Calculated properties

Within r²SCAN, the Sn3Tc/Al2O3 interface (remark: a learned potential made the glass) is found to have a metal work function after separation from the dielectric of 4.272 eV and an unrelaxed work of separation of 0.396 J m⁻².

the Ir3Pt/HfSiO4 interface was studied in r²SCAN (remark: a learned potential made the glass), where its metal work function after separation from the dielectric equals 5.264 eV and its unrelaxed work of separation equals 0.807 J m⁻².

the crystalline Zr3Tl/HfO2 interface, interfacial oxygen 2 nm⁻² was studied in r²SCAN (remark: a learned potential made the glass), where its metal work function after separation from the dielectric equals 3.744 eV and its unrelaxed work of separation equals 3.604 J m⁻².

Within r²SCAN, the Pt3Be/HfO2 interface (remark: a learned potential made the glass) is found to have a metal work function after separation from the dielectric of 4.905 eV and an unrelaxed work of separation of 1.995 J m⁻².